According to PBEsol, the (111) diamond surface with 2/3 ML N and 1/3 ML H coverage at a strain of −2% has an E_grafting of 0.382 eV per site. According to PBEsol, ⅔ Cl + ⅓ NC on Si(111) at −1% strain has an E_grafting of -0.519 eV per site. According to our DFT code (LDA), ⅔ F + ⅓ OH on diamond (111) has an E_grafting of 1.11 eV per site, an IE of 6.83 eV and an electron affinity of 2.70 eV. According to PBEsol, mixed H/SH-terminated Si(111) (H:SH = 2:1) has an E_grafting of -0.146 eV per site. According to PBEsol, strained Si(111) (−2%) functionalized with ⅔ monolayer of H and ⅓ monolayer of Cl has an E_grafting of -0.235 eV per site. At the VASP (PBE) level, strained Ge(111) (−1.5%) functionalized with ⅔ monolayer of F and ⅓ monolayer of H shows an E_grafting of -0.181 eV per site, an IE of 6.12 eV and an electron affinity of 6.03 eV. At the VASP (PBE) level, the (111) silicon face of cubic SiC strained by −2.5% with two-thirds of its sites occupied by bromine and the rest by chlorine shows an E_grafting of 0.423 eV per site. According to PBEsol, C-face 3C-SiC(111) terminated with 2/3 N and 1/3 CH₃ under +2% strain has an E_grafting of -0.274 eV per site. At the PBEsol level, Si(111) with mixed Br/CH₃/H termination (1/3 ML each) under +3% strain shows an E_grafting of -0.162 eV per site. According to our DFT code (LDA), the Si-terminated 3C-SiC(111) surface functionalized with ⅔ CN and ⅓ Sb has an E_grafting of 0.348 eV per site, an IE of 9.33 eV and an electron affinity of 8.01 eV. At the PBEsol level, ⅔ CN + ⅓ P on the C face of 3C-SiC(111) at +1% strain shows an E_grafting of 0.215 eV per site. According to PBEsol, Ge(111) terminated with 2/3 CF₃ and 1/3 P has an E_grafting of 0.676 eV per site. At the DFT code (LDA) level, ⅔ NC + ⅓ As on the C face of 3C-SiC(111) at +3% strain shows an E_grafting of 0.338 eV per site, an IE of 9.74 eV and an electron affinity of 8.61 eV.